DFT results

aqueous [Ce(C6H4NO2)(H2O)7]²⁺, capped square antiprismatic, doublet, ligand bound by 1 carboxyl O and 1 ring N; ligand, in any protonation state: picolinate
functional: B3LYP-D4/C-PCM with 12 explicit outer waters
⟨r(Ce–O_carboxyl)⟩: 2.510 Å
average Ce–N(ring) bond length: 2.730 Å
mean Ce–O(H2O) bond length: 2.612 Å
hydrogen-bond number NHB (donor: solute, acceptor: outer waters): 14
number of H-bonds accepted from outer-shell waters: 5